Within r2SCAN+rVV10, the reaction Si-H* + InCp → Si-In* + CpH (ligand exchange on a hydrogen-ended surface) on Si(100)-(2×1) with a monolayer of hydrogen (one H on every dimerized Si) (1.18 nm² supercell) is found to have an In–Si interatomic distance for the new bond in the product structure of 2.76 angstrom.